First-principles data

LDA predicts that Al3Sc2YN6 in C2, no. 5 (remark: doubtful: it includes the strain energy of another functional's geometry) has a ΔEf of -1.80 eV per atom. PBE predicts that Bi2NdO4Br in P4/mmm, no. 123 has a ΔEf of -1.97 eV per atom. optB86b-vdW gives a 2D sheet of FeVCl6 (remark: doubtful: it includes the strain energy of another functional's geometry) a ΔEf of -1.12 eV per atom. PET-OMat-S (machine-learned potential) predicts that AgCu2Ni in P4/mmm, no. 123 has a ΔEf of 0.13 eV per atom. PBEsol gives a 2D sheet of Bi4Sb2Se9 a ΔEf of -0.32 eV per atom. PET-OMAD-S (machine-learned potential) gives PbGe7 in P3m1 a ΔEf of 0.11 eV per atom. PBE gives HfCs4GeCl12 in R-3m, no. 166 (remark: doubtful: it includes the strain energy of another functional's geometry) a ΔEf of -1.76 eV per atom. PBEsol predicts that ZnAg2Li4Ge in R3m, no. 160 has a ΔEf of -0.28 eV per atom. PBEsol predicts that Ta2O5 in C2/m (started as C2/m) has a ΔEf of -2.77 eV per atom. As measured, Ta2O5 (β) has a formation enthalpy of -489 kcal/mol, or -3.029 eV/atom (powder, 298.15 K, combustion bomb calorimetry). PBE predicts that CuCaOSe in Cmcm, no. 63 has a ΔEf of -1.33 eV per atom. r²SCAN predicts that HfSnSi2O8 in Immm has a ΔEf of -2.74 eV per atom. PBEsol predicts that HgZnS2 in P63mc has a ΔEf of -0.48 eV per atom.